First-principles data

Experimentally, Fe (Im-3m) has an ordered moment of 2.18 μB (for Fe, spin moment, 3d plus 4s, neutron diffraction). Calculations on ferrite (Fe) with TPSS yield a DOS near E$_{F}$ (about ±0.4 eV) of 1.018 states/eV per atom, a spin polarization near the Fermi level of 17.96 % and a largest local magnetic moment (spin contribution) of 2.253 μB.
Calculations on Zn$_{5}$S$_{3}$SeTe (space group Imm2) with PET-OMat-S (machine-learned potential) (remark: without LO-TO splitting) yield a highest Γ-point phonon frequency of 301 cm^-1.
With PBE+D3(BJ), we obtain for HfSeS (space group Cm) a mean bond length at the Se site for 3-fold coordination of 2.670 angstrom and a mean bond length at the S site for 3-fold coordination of 2.540 angstrom.
Calculations on a 2D form of MgGeBr$_{6}$ (space group R3) (2 monolayers) with HSE yield a computed lowest direct band-gap energy E$_{dir}$ of 2.590 eV.
Calculations on O replacing N (next to 3 Ge) in Ge$_{5}$SiN$_{8}$ (space group I$\bar{4}$) (on 1 of 16 sublattice sites) with PBE+D3(BJ) (remark: doubtful) yield a total spin magnetic moment of the cell of 0.407 μB and a largest local magnetic moment (spin contribution) of 0.104 μB.
With PBE+D3, we obtain for a zinc-blende SnC(110) slab (space group F$\bar{4}$3m) (hydrogen-terminated film, 8.9 Å thick) an EA of 2.69 eV.
With SCAN, we obtain for a SiSn(0001) slab (space group P$\bar{6}$m2) (hydrogen-terminated film, 13.9 Å thick) an EA of 4.03 eV.
Calculations on a beta-WP$_{2}$(010) slab (t$_{film}$ = 5.6 Å) with PET-MAD-S 1.6 (machine-learned potential) yield a specific surface energy of 1.24 J/m².